Formula & Symmetry & Functional & Remark & Energy of mixing ΔE_mix (reference states: Ba6GaBiO2 and Sr6GaBiO2, both in space group P4/mmm) [meV atom⁻¹] \\
\hline
Ba3Sr3GaBiO2 & P-4m2 & DFT (r2SCAN) & doubtful: the cell and its end members may not have kept one structure & 20.74 \\
Ba5SrGaBiO2 & Pmm2 & DFT (r2SCAN) & doubtful: the cell and its end members may not have kept one structure & 9.263 \\